Computed values

[DFT-r2SCAN] Al3FeNbSc(001) surface in No. 8: γ_surf = 1.79 J/m^2
[DFT-r2SCAN] B6CoGa5O18 in No. 147: crystal density = 4.98 g/cc, E_hull (compound itself excluded from the hull) = 11 meV/atom, energy of cohesion = 5.84 eV/atom
[RPBE] AuBa2Cu5La2 in No. 164, compare: mixture: GGA-RPBE atomic volume = 28.77 Å3/atom, energy of formation E_f at the RPBE level = -0.287 eV/atom
[DFT-r2SCAN] In2N3Ti4 in No. 166: shear modulus G = 97 GPa, Young's modulus E = 245 GPa